DFT results

formula  space group  method  density of states within about 0.4 eV of the Fermi level [states/eV per atom]
NbMo3S8  Pmm2, orthorhombic  vdW-DF-C09  0.244